{"formula": "Pca2₁ ZrO2 with Ba on 3.12% and Nb on 6.25% of the cation sites", "case": "zero stress, one Zr29Nb2BaO64 special quasirandom structure (SQS)", "xc": "r²SCAN+rVV10", "effective coordination number of Nb": 6.5, "mean interatomic distance from Nb to its bonded neighbors [angstrom]": 2.049, "effective coordination number of Zr": 6.6, "mean interatomic distance from Zr to its bonded neighbors [angstrom]": 2.146, "effective coordination number of Ba": 7.0, "mean interatomic distance from Ba to its bonded neighbors [angstrom]": 2.496}
{"formula": "amorphous SiCN:H with a hydrogen content of 21 at.% (simulation cell Si46N32C26H28)", "case": "one triplet O2 molecule, at the diffusion bottleneck of one supercell, ring containing 8 Si, 4 C and 4 N, centred 1.68 Å from the nearest atom of the undistorted network, closest approach O···H 1.87 Å", "xc": "PBE0-D3(BJ) on r²SCAN+rVV10 geometries", "remark": "not checked against measurements; the glass is a bond-switching model; the search can miss sites where the gas takes an electron or reacts; for the intact gas, which may also react with the glass", "permeation barrier (highest point on the lowest-barrier path through the glass, relative to the free gas) [eV]": 1.29, "diffusion activation energy E_D (maximum along the most favourable pathway through the glass, measured from the most stable site) [eV]": 1.53}
{"formula": "an extra H atom in amorphous WN", "case": "in one cell, at the most stable site, with nearby atoms N 1.03, N 2.32, N 2.38 Å away, without zero-point energy", "xc": "RPBE on rescaled r²SCAN geometries", "remark": "not checked against measurements; a learned potential made the glass", "solution energy E_sol at the lowest-energy site (per atom, referenced to H2 gas) [eV]": -0.13}
{"formula": "clean MgO(100)", "case": "Cl atom (bonded to Si, and to Mg of the surface; Cl-Si 2.27 Å, Cl-surface Mg 2.55 Å; one of 2 alike) of intact adsorbed Si2Cl6, adsorption density 0.71 nm⁻²", "xc": "HSE06 ΔSCF on r²SCAN+rVV10 geometries", "remark": "not checked against measurements; a bond of the surface opens", "ΔE_B(Cl 2p3/2) relative to Si-bonded Cl in Si2Cl6 gas [eV]": -3.20}
{"formula": "otherwise clean Si0.75Ge0.25(001)-2×1 with its in-plane lattice constant fixed to that of Si (strain −1.0%)", "case": "reaction Cl* + H* → HCl(g) (recombinative desorption) at neighbouring atoms of two dimers in one row (Ge-Cl and Ge-H), in-plane supercell area 2.36 nm²", "xc": "r²SCAN+rVV10", "remark": "not checked against measurements; one random arrangement of the alloy", "net reaction energy to the desorbed, separated products [eV]": 1.74, "reaction energy with products still adsorbed [eV]": 1.31, "desorption energy E_des (gaseous product) [eV]": 0.43}
{"formula": "H_i in a-InGaZnO4 (quench rate 3 K/ps)", "case": "sample #8 (168 atoms), Fermi level at the CBM, relative to ½H2", "xc": "DD-PBE0", "remark": "a learned potential made the glass; not checked against measurements; includes a lasting rearrangement of the glass", "formation energy of a hydroxyl with two nearby trapped electrons at the most stable site in charge state -1 [eV]": 0.20}
{"formula": "monoclinic ZrO2", "sg": "P21/c", "case": "Ru_Zr, lowest-energy structure taken separately for each charge", "xc": "DD-r²SCAN", "remark": "not checked against measurements", "defect relaxation volume for q = 0 [Å³]": -1.9}
{"formula": "amorphous In-Ga oxide (In:Ga = 1:5)", "case": "Ga atom (bonded to 6 O; 2.97 Å from the defect) at interstitial H (charge -1; as a hydroxyl; nearest metals Ga at 2.5 Å, In at 2.6 Å, Ga at 2.7 Å, Ga at 3.0 Å and Ga at 3.1 Å)", "xc": "LAK on r²SCAN geometries", "remark": "such values missed their lab check; a learned potential made the glass; metals trap two of the electrons, and in HSE06 such forms are almost never as stable as charge +1", "⁷¹Ga quadrupolar coupling constant C_Q [MHz]": -9.2}
{"formula": "[Co(C10H12N2O8)(H2O)]²⁻ in aqueous solution", "case": "capped trigonal prismatic, quartet, ligand bound by 2 amine N and 4 carboxyl O; ligand, in any protonation state: ethylenediaminetetraacetate", "xc": "B3LYP-D4/C-PCM with no outer waters", "highest harmonic vibrational frequency [cm^-1]": 3824}
{"formula": "alpha-Al2O3", "case": "H_i–La_Al complex, charge +1, C1 symmetry, local vibrational mode: the highest of 2, mainly a stretch of O-H", "xc": "RPBE at r²SCAN's lattice", "remark": "rough, as the stretch pulls hard on its neighbours", "vibrational frequency in the harmonic approximation [cm^-1]": 3248}
{"formula": "a-In–Ga–Zn–O with cation ratio In:Ga:Zn = 1:1:2", "case": "Zn atom (neighbours O at 1.91, 1.98 and 2.05 Å; nearest metal In at 3.00 Å; 2.16 Å from the defect) at an O vacancy holding one H (charge 0; as H on metal; the missing O was bonded to 1 In and 2 Zn; nearest metals In at 1.6 Å, Zn at 2.2 Å, Zn at 2.4 Å, Zn at 3.1 Å and Ga at 3.4 Å)", "xc": "HSE06 on r²SCAN geometries", "remark": "not checked against measurements; a learned potential made the glass; it may ionize in a larger cell; the isotropic part lacks core polarization; this form is never the stable one in HSE06", "A_iso(⁶⁷Zn) [MHz]": 93.0, "zinc-67 principal hyperfine parameter A of smallest magnitude [MHz]": 87.0, "intermediate-magnitude principal value of the ⁶⁷Zn hyperfine tensor [MHz]": 90.0, "largest-magnitude principal value of the ⁶⁷Zn hyperfine tensor [MHz]": 103}
{"formula": "Ru(10-15) with adsorbed CH2C(C)O", "xc": "RPBE//rev-vdW-DF2", "remark": "the same calculation in rev-vdW-DF2 missed its lab check", "E_f [CH4(g)/H2O(g)/H2(g) reference] [eV]": 3.37}
{"formula": "the reaction CH3CH(CH3)NC(CH3)O* + O* → CH3CH(CH2)NC(CH3)O* + OH* on Co(0001)", "xc": "harmonic transition-state theory on rev-vdW-DF2", "remark": "this method missed its lab check on barriers", "log10 k_fwd (s⁻¹ per site, unit coverages) at 200 °C": -1.3, "log10 k_fwd (s⁻¹ per site, unit coverages) at 300 °C": 1.2, "log10 k_fwd (s⁻¹ per site, unit coverages) at 400 °C": 2.9, "log10 k_b (s⁻¹ per site, unit coverages) at 300 °C": 3.7}
{"formula": "Si(111) whose top-layer Si atoms each carry one H", "case": "etch step (*Si)3SiH + HF(g) + HF(g) → (*Si)3SiF + HF(g) + H2(g) (HF replacing H, with a second HF as the proton's relay), 1.15 nm² slab cell", "xc": "transition-state theory on r²SCAN+rVV10", "remark": "this method missed its lab check on barriers", "log10 of the rate constant (s⁻¹) from the adsorbed state at 25 °C": -7.8, "log10 of the rate constant (s⁻¹) from the adsorbed state at 250 °C": 0.2, "log10 of the rate constant (s⁻¹) from the adsorbed state at 600 °C": 4.4}
{"formula": "fcc-Rh(001)/N/fcc-Rh(001) with an interfacial N areal density of 6.9 nm⁻²", "case": "stacking from bottom to top, close-packed rows parallel", "xc": "r²SCAN + Landauer transport", "remark": "this method missed its lab check on sharp joins of pure metals; an idealized interface; it has moments that may be an artifact", "specific resistance (resistance × area) [fΩ m²]": 0.503, "average probability of electron reflection [%]": 54.4, "Landauer conductance per unit area [×10¹⁵ S/m²]": 1.080}
{"formula": "N replacing O in the W(110) / a-HfO2 / W(110) stack with 6.2 O atoms per nm² in excess", "case": "1.3 Å from the outermost electrode layer at interface 1, site with 1 Hf + 2 W nearest neighbours, areal density 8.8×10¹³ cm⁻²", "xc": "DFT (r2SCAN)", "remark": "one site in one model; only its sign was checked against measurements", "shift in electron barrier height (positive if the EWF increases) [eV]": 0.01}